Simulation summary

Within PBEsol on HSE06 geometries, a Fe interstitial defect in silicon (charge 0, spin 1, about Td symmetry, nucleus: Si with 4 Si at 2.34 to 2.36 Å, 4.74 Å from the atom with the most spin, mean of 4 alike) is found to have a local spin population from Voronoi analysis of 0.003 electrons.

A Cr-for-Si substitution in β-silicon nitride (P63/m, No. 176) (charge -1, spin 3/2, about Cs symmetry, nucleus: Si with 4 N at 1.70 to 1.75 Å, 3.13 Å from the atom with the most spin, mean of 2 alike) was studied in PBEsol on HSE06 geometries, where its local spin population from Voronoi analysis equals 0.011 electrons.

Within r²SCAN on HSE06 geometries, the B-B pair (B_C–B_C) in 4H-silicon carbide (4H polytype, charge +1, spin 1/2, on the quasi-cubic site of C and the quasi-cubic site of C, about C1 symmetry, nucleus: Si with 3 C at 1.88 to 1.89 Å and 1 B at 1.95 Å, 3.46 Å from the atom with the most spin) (remark: probably depends on the cell's size) is found to have a local spin population from Voronoi analysis of 0.012 electrons.

Within DD-PBE0 on HSE06 geometries, an As-for-Hf substitution in monoclinic hafnium oxide (charge -2, spin 1/2, about C1 symmetry, nucleus: Hf with 7 O at 1.96 to 2.27 Å, 3.29 Å from the atom with the most spin) (remark: this charge is never the stable one) is found to have a local spin population from Voronoi analysis of 0.004 electrons.

Within HSE06 hybrid DFT, an Al-for-Si substitution in alpha-quartz silica (P3221, No. 154) (charge +1, spin 1, about C2 symmetry, nucleus: Si with 4 O at 1.59 to 1.69 Å, 1.69 Å from the atom with the most spin, mean of 2 alike) (remark: HSE06, which gave the structure, may spread the hole too far) is found to have a local spin population from Voronoi analysis of -0.015 electrons, a Ns↑ − Ns↓ in the atom's PAW sphere of -0.003 electrons, a Np↑ − Np↓ in the atom's PAW sphere of -0.010 electrons and a Nd↑ − Nd↓ in the atom's PAW sphere of -0.005 electrons.

Within DD-PBE0 on HSE06 geometries, a vanadium-for-Ga substitution in IGZO (P2/m, No. 10) (Ga and Zn ordered in rows, charge +1, spin 1/2, about Cs symmetry, nucleus: In with 6 O at 2.14 to 2.22 Å, 3.63 Å from the atom with the most spin, mean of 2 alike) is found to have a local spin population from Voronoi analysis of 0.003 electrons.

A Sb-for-Si substitution in sinoite (disilicon dinitride oxide) (charge 0, spin 1/2, about C1 symmetry, nucleus: Si with 1 O at 1.60 Å and 3 N at 1.69 to 1.75 Å, 3.07 Å from the atom with the most spin) was studied in PBEsol on HSE06 geometries, where its local spin population from Voronoi analysis equals 0.011 electrons.